{"formula": "bare Ru(0001) versus amorphous Al2O3 with 7.2 OH per nm²", "case": "initial uptake of bis(ethylcyclopentadienyl)ruthenium after the inhibitor aniline (100 Pa; a full layer wherever it stays), precursor at 10 Pa", "xc": "transition-state theory on rev-vdW-DF2//r2SCAN+rVV10 (no better than guessing on published processes)", "remark": "this method missed its lab check on sticking probabilities; first steps on ideal surfaces, not a film's selectivity; one patch of a glass that a learned potential made; the slab has a lower form; this approach missed its lab check on selectivity; uptake on Ru(0001) may be too high", "log10 of the uptake rate ratio of Ru(0001) to Al2O3 at 150 °C": 18.5, "log10 of the uptake rate ratio of Ru(0001) to Al2O3 at 250 °C": 16.1, "log10 of the uptake rate ratio of Ru(0001) to Al2O3 at 350 °C": 14.3}